Computed values

Q: What does r²SCAN+rVV10 give for the band of the skeletal bend at C bonded to three C, Pt and Ru (mixed with the skeletal bend at CH bonded to two C and Pt; Ru-C stretch of CH2 bonded to C and Ru; the 3rd highest in wavenumber of 4 such; one mode per cell) at the reacting site after the step Pt(MeCp)Me3 → C9H15Pt* + H* (Pt(MeCp)Me3 dissociates at a C-H bond of the ring's methyl) on Ru(0001), with a quarter layer of O in hcp hollows (2×2) (1.0 nm² per periodic cell) (remark: not checked against measurements; the product may have lower forms)?
A: The infrared intensity I⊥ (per cell, field perpendicular to the surface plane) is 3.7 km/mol.

Task: estimate the r²SCAN result for a suspended (10-10)-oriented film, 0.76 nm in thickness, of Ti (space group P6_3/mmc, #194) (slab of 6 atomic layers cleaved to leave Ti 0.85 Å above the underlying plane on each face) (remark: the relaxation wasn't fully converged; magnetic here, unlike the bulk, perhaps spuriously).
Answer: geometry-optimised interlayer separation (layers 1 and 2 from the top) 0.835 Å, geometry-optimised interlayer separation (layers 2 and 3 from the top) 1.606 Å and geometry-optimised interlayer separation (layers 3 and 4 from the top) 0.873 Å

Task: estimate the RPBE ΔSCF on r²SCAN+rVV10 geometries result for a C atom (bonded to 2 O, and to Al of the surface) of intact adsorbed CO2 on adsorbate-free Al(111) (coverage 0.91 × 10¹⁴ cm⁻²) (remark: its lab check passed, but had no case like this; at best metastable, as a reacted form is lower).
Answer: C 1s core-level binding energy relative to EF (calibrated against one experimental peak) 285.83 eV

Task: estimate the harmonic transition-state theory on RPBE//rev-vdW-DF2 result for the reaction Ir(EtCp)(cod)* → Ir(cyclo[C(CHCH3)CHCHCHCH])(cod)* + H* on Al/Ir-terminated IrAl(110) (cod: 1,5-cyclooctadiene) (remark: an adsorbate's ring lies on the surface, and has nearly left its metal).
Answer: log10 of the backward rate constant in site⁻¹ s⁻¹ at 300 °C and unit coverages 4.2

Q: What does r²SCAN on HSE06 geometries give for S substituting for C next to vanadium substituting for Si in 4H-SiC (4H polytype, charge 0, spin 3/2, on the quasi-cubic site of C and the quasi-cubic site of Si, about Cs symmetry, nucleus: V with 4 C at 2.02 to 2.49 Å and 1 S at 2.30 Å, part of the defect and with the most spin) (remark: not checked against measurements; the sign means little, as η is near 1)?
A: The ⁵¹V nuclear quadrupole coupling constant (NQCC) is 7.15 MHz.

Q: What does r²SCAN give for tin at the coincidence-lattice interface between Mo(110) and the Si-terminated (111) face of cubic 3C-SiC (substitutional solute on the Mo sublattice at 3.1 Å from the interfacial plane, 0.84 nm² per solute, 6:5 supercell matching, rotation 19.5°, in-plane strain in SiC of 2.3% and 0.2%) (remark: not checked against measurements; an idealized interface, with no sites tried inside the SiC)?
A: The segregation energy from substitutional solution in bulk molybdenum (negative when the solute is bound) is -0.17 eV.

Task: estimate the r²SCAN+rVV10 result for a rutile (TiO2)_16 cell with B occupying 3 of the Ti sites and 1 of the interstitial sites (lowest-energy configuration found, zero stress, space group P1) (remark: not checked against measurements; the rutile cell can't hold a distortion that may lower it).
Answer: average bond length dav of Ti 1.934 Å, shortest bond distance involving titanium 1.754 Å, effective number of nearest neighbors around Ti 5.4, maximum displacement of titanium atoms from their ideal sites 0.34 Å, average bond length dav of B 1.409 Å and shortest bond distance involving boron 1.355 Å

Task: estimate the RPBE//rev-vdW-DF2 result for the reaction Si3H8* → SiH3SiH2SiH2* + H* on Si-terminated Mo3Si(110) precovered with 3.7 PF3 per nm² (slab cell with a surface area of 1.35 nm²) (remark: the layer rearranges into a higher form than its reference, and a lower one may exist; the reactant is unbound in this method, so this means little).
Answer: transition-state energy relative to the adsorbed reactant 0.13 eV

Task: estimate the PBEsol ΔSCF on r²SCAN+rVV10 geometries result for a Si atom (in Br3Si; bonded to 3 Br, and to O of the surface) of reacted SiBr4 (split into Br3Si (on O) and Br (on Hf)) on amorphous HfO2 bearing 6.7 OH groups per square nanometer (coverage 0.84 × 10¹⁴ cm⁻²) (remark: not checked against measurements; one small patch, and a learned potential made the glass; other products may be lower).
Answer: ΔEB(Si 2p3/2) relative to Si bound to 4 Br in SiBr4(g) -2.45 eV

Q: What does r²SCAN+rVV10 give for polar orthorhombic (Pca21) HfO2 with Sr on 6.25% of the cation sites and Ta on 12.5% of the cation sites (stress-free, one quasi-random Hf26Ta4Sr2O64 cell)?
A: The average Bader charge of Ta is 3.03 e, the average Bader charge of Hf is 2.73 e, the average Bader charge of Sr is 1.59 e and the average Bader charge of O is -1.35 e.

Q: What does LAK with a full core hole on r²SCAN geometries give for an O atom (of a hydroxyl; neighbours Zn at 2.06 Å (which has 4 O), Zn at 2.15 Å (4 O), In at 2.25 Å (6 O); H at 0.973 Å; 0.97 Å from the defect) at interstitial H (charge +1; as a hydroxyl; nearest metals Zn at 2.4 Å, Zn at 2.5 Å, In at 2.6 Å, Ga at 2.6 Å and Ga at 2.8 Å) in amorphous In-Ga-Zn oxide (In:Ga:Zn = 4:1:1) (remark: such values missed their lab check; a learned potential made the glass)?
A: The defect-induced shift of the same atom's O K-edge onset is 2.38 eV and the O K-edge absorption centroid shift relative to the same atom without the defect is 0.67 eV.

Task: estimate the rev-vdW-DF2 result for Ir(MeCp)(chd) adsorbed on Ir(211) precovered with 1.6 (MeCp) per nm² (1.82 nm² cell, chd: 1,3-cyclohexadiene) (remark: an adsorbate's ring lies on the surface, and has nearly left its metal).
Answer: adsorbate net charge from Bader charge analysis -0.44 e, adsorbate-induced work function change -0.27 eV and highest unscaled harmonic adsorbate frequency ω_max 3109 cm⁻¹

Task: estimate the HSE result for C on La's site in hexagonal La2O3 (space group P-3m1) (net spin 1 μB at charge -2 and 2 μB at charge -3, in a metastable form at charge -2) (remark: one charge is never the lowest (negative U); the same atoms are lower as another defect; one vibration describes it poorly; such values missed their lab check).
Answer: HR factor, q = -2, starting at the q = -3 geometry 45, 1D effective phonon energy ħΩ, charge -2, -2/-3 CCD 25 meV, HR factor, q = -3, starting at the q = -2 geometry 32 and 1D effective phonon energy ħΩ, charge -3, -2/-3 CCD 33 meV

Q: What does HSE06 on r²SCAN geometries give for an O atom (bonded to 2 Ga and 1 Zn; 3.91 Å from the defect) at interstitial H (charge -1; as H on metal; nearest metals Zn at 1.7 Å, Ga at 1.7 Å, Zn at 2.8 Å, Ga at 3.1 Å and Ga at 3.1 Å) in amorphous ternary oxide containing gallium and zinc in a mole ratio of 5 to 1 (remark: such values missed their lab check; a learned potential made the glass; usually not the lowest form at this charge)?
A: The oxygen-17 quadrupolar coupling C_Q is 5.92 MHz.

Q: What does r²SCAN+rVV10 give for the reaction O-GaCl2* + H → O-GaCl* + HCl (ligand's removal by a hydrogen atom; following O-H* + GaCl3 → O-GaCl2* + HCl; the grafted Ga is bonded to one O and one OH of the surface) on OH-terminated α-cristobalite SiO2(101), 4.9 single SiOH/nm² (in-plane supercell area 1.63 nm²)?
A: The zero-point vibrational energy (ZPVE) correction to the barrier height, measured from the adsorbed state is 0.01 eV, the ZPE(TS) − ZPE(separated reactants) is 0.04 eV, the ZPE(adsorbed state before reaction) − ZPE(separated reactants) is 0.03 eV and the ZPE(separated products) − ZPE(separated reactants) is 0.13 eV.

Q: What does LAK on r²SCAN geometries give for an In atom (neighbours O at 2.16, 2.25, 2.31, 2.33 and 2.34 Å; H at 1.87 Å; nearest metal Zn at 2.88 Å; 1.87 Å from the defect) at an O vacancy holding one H (charge -1; as H on metal; the missing O was bonded to 1 In, 1 Ga and 1 Zn; nearest metals Ga at 1.8 Å, Zn at 1.9 Å, Zn at 2.5 Å, In at 2.7 Å and Ga at 3.6 Å) in amorphous In-Ga-Zn-O (In:Ga:Zn = 2:1:2) (remark: such values missed their lab check, which had only other elements; a learned potential made the glass; it may ionize in a larger cell; metals trap two of the electrons, and in HSE06 such forms are almost never as stable as charge +1)?
A: The ¹¹⁵In NMR quadrupolar coupling parameter C_Q is -156 MHz and the asymmetry parameter of the nuclear quadrupole interaction is 0.39.

Q: What does ωB97M-V/SMD//B3LYP-D4 give for the cleavage by F⁻ ion in water of the Si-O bond linking Si(CH2Cl)(CH3)2 and OSiH3 in a cluster model of a silylated oxide or low-k film (1 M etchant, 3 more waters treated explicitly, associative channel) (remark: this method missed its lab check)?
A: The ΔG‡ component at 25 °C from the electronic energy in vacuum is -81.2 kJ/mol, the continuum solvation correction ΔΔG_solv to the free-energy barrier at 25 °C is 86.1 kJ/mol, the zero-point vibrational energy (ZPVE) contribution to the Gibbs energy of activation at 25 °C is 13.6 kJ/mol, the thermal enthalpy correction to ΔG‡ (excluding ZPE) at 25 °C is -4.6 kJ/mol and the entropic contribution (−TΔS‡) to the Gibbs free energy of activation at 25 °C is 66.7 kJ/mol.

Task: estimate the ωB97X-D3(BJ) result for gaseous Hf(SiHCl2)I3.
Answer: molecular dipole moment 1.68 D

Q: What does r²SCAN give for a free-standing 0.87 nm thick (111) film of TiSi2 (space group Fddd) (with a the shortest axis and c the longest, 14 atomic layers, both faces Si-terminated and cut 0.28 Å above the next Si layer, with 4.4 F atoms/nm² adsorbed in an ordered layer on the top face, 300 K, current along [1-10], by projection on atomic spheres)?
A: The fraction of the ballistic conductance carried by the adsorbed F atoms is 0.5 %, the fraction of the ballistic conductance carried by layer 1 from the top (Si) is 2.2 %, the fraction of the ballistic conductance carried by layer 2 from the top (Si) is 1.9 %, the fraction of the ballistic conductance carried by layer 3 from the top (Si) is 2.4 %, the fraction of the ballistic conductance carried by layer 4 from the top (Ti) is 17.5 % and the fraction of the ballistic conductance carried by layer 5 from the top (Ti) is 14.9 %.

Q: What does CCSD(T)//ωB97X-D3(BJ) give for the gas-phase electron-impact dissociative ionization e + PtBr2(CO)2 → PtBr2(CO)⁺ + CO + 2e (remark: not checked against measurements)?
A: The Eth (thermochemical, 0 K) is 11.12 eV.

Task: estimate the B3LYP-D4/C-PCM result for the fourth transition state in the aqueous cleavage of the Ta-O bond of TaO(OH)2-OTaO(OH)2 (a cluster model of Ta2O5) by HF2⁻ (3 further explicit waters, etchant at 1 mol/L, a path on which the metal first binds the new group; at this point: 2 H transfers).
Answer: Ta–O distance to the leaving group 2.004 Å and unsigned wavenumber of the imaginary mode 644 cm⁻¹

Q: What does DD-PBE0 on HSE06 geometries give for B_Al–Ga_Al in w-AlN (charge +1, spin 1/2, about C1 symmetry, nucleus: Al with 4 N at 1.87 to 1.90 Å, 1.9 Å from the atom with the most spin) (remark: the isotropic part lacks core polarization)?
A: The isotropic component of the aluminum-27 hyperfine interaction is -24.4 MHz and the ²⁷Al dipolar hyperfine coupling b (A∥ = a_iso + 2b) is 1.39 MHz.

Task: estimate the HSE06 on r²SCAN geometries result for an O atom (bonded to 2 In and 2 Zn; 2.82 Å from the defect) at an O vacancy (charge 0; the missing O was bonded to 1 In and 3 Zn; nearest metals In at 1.5 Å, Zn at 1.9 Å, Zn at 2.2 Å, Zn at 2.9 Å and Zn at 3.3 Å) in amorphous ternary oxide containing indium and zinc in a mole ratio of 1 to 1 (remark: such values missed their lab check; a learned potential made the glass).
Answer: oxygen-17 quadrupolar coupling C_Q -1.26 MHz

Task: estimate the r²SCAN+rVV10 on rev-vdW-DF2 geometries result for an ordered monolayer of the phosphonic acid C7H9O3P (R-PO(OH)2 → RPO3H* + ½ H2, R = benzyl) on bare Rh(111) substrate (remark: this kind of calculation missed its lab check).
Answer: packing density with the lowest energy per molecule among 3.22, 4.02 and 4.6 3.22 molecules/nm²